Computed values

According to r2SCAN+rVV10, HF adsorbed on bare Ge(100), with buckled dimers (p(2×2)) (coverage 0.78 per nm², intact) has a shortest non-bonded adsorbate F to surface Ge distance of 2.63 Å and a largest F-H bond length change upon adsorption of 0.020 Å.
At the r2SCAN+rVV10 level, hexafluorobutadiene adsorbed on Si0.5Ge0.5(100)-(2×1), with one H on each dimer atom (adsorbed as the whole molecule, 0.82 per square nanometre) (remark: one random arrangement of the alloy; at best metastable, as a reacted form is lower in r2SCAN+rVV10) shows a shortest non-bonded adsorbate F to surface Ge distance of 3.37 Å.